Computed values

| Formula | Space group | System | Method | Remark | Result | lab value |
|---|---|---|---|---|---|---|
| ordered W0.5Mo0.5S2 | P-3m1 | substitutional Bi on the Mo site, 1 of 8 replaced | HSE06 | doubtful | net spin moment of the cell 1 μB | - |
| bcc Fe | Im-3m | (111) surface, 14.6 Å film | PET-OMat-S (machine-learned potential) | - | surface energy 2.76 J/m2 | Fe (Im-3m): mean surface energy = 1.95 J/m² |
| Zr3SnS8 | P-3m1 | sheet, 1 layer | PBE+D3(BJ) | - | formation energy -1.25 eV/atom | - |
| W (wolfram) | - | (111) surface, 10.9-Å-thick slab | GGA-PBEsol | - | density of states within about 0.2 eV of the Fermi level 0.480 states/eV per atom | - |
| MgZnScAl3O8 | R3m | - | GGA-PBEsol | - | energy of mixing from MgZnAl4O8 and MgZnSc4O8 in the F-43m structure 34.80 meV/atom | - |
| WHf2ReSe8 | Pmm2 | - | PBE+D3(BJ) | - | density of states within about 0.4 eV of the Fermi level 0.426 states/eV per atom | - |
| CdSeO4 | Pmn21 | - | GGA-PBE | - | density 4.877 g/cm³; mean distance to the nearest neighbour 1.777 Å; lattice constant a 6.649 Å; lattice constant b 5.109 Å; lattice constant c 5.119 Å; mean distance from Se to its 4 nearest neighbours 1.680 Å | - |
| CoPtGeSi (100) | P21 | 4.8-Å-thick slab | r²SCAN | - | density of states within about 0.2 eV of the Fermi level 0.837 states/eV per atom | - |
| Sr2MgB2O6 (100) | C2/m | 3.9-Å-thick slab | RPBE | - | electron affinity 0.48 eV | - |
| Ba2NbSnO6 | P4/mmm | neutral O vacancy (next to 1 Nb and 1 Sn), 30-atom cell, from the pure elements | GGA-PBEsol | - | formation energy 4.72 eV | - |
| PbSnSeTe (11-20) | R3m | 8.7-Å-thick slab | GGA-PBEsol | - | surface energy 0.32 J/m2 | - |
| RuGe | Pm-3m | - | AM05 | - | shear modulus (Hill average) 86.89 GPa; Young's modulus (Hill average) 233.1 GPa; elastic constant C11 447.2 GPa; elastic constant C12 143.8 GPa; elastic constant C44 58.76 GPa; Poisson's ratio (Hill average) 0.341 | - |
| Ir2PdNiSi2Ge2 | Pm | - | GGA-PBEsol | - | volume 14.4 Å³/atom | - |
| ScGaO3 | C2/m | - | MACE-MPA-0+D3(BJ) (machine-learned potential) | - | lowest optical phonon at the zone centre (negative if imaginary) 94.21 cm⁻¹ | - |
| TaNbTiN3 | P3 | neutral Ta-on-Ti antisite, 36-atom cell | GGA-PBEsol | - | mean outward shift of the defect site's first shell of neighbours 0.011 Å; largest shift of a host atom 0.029 Å | - |
| WC-type vanadium(III) nitride (11-20) | P-6m2 | 5.4-Å-thick slab | GGA-PBEsol | - | surface energy 3.64 J/m2 | - |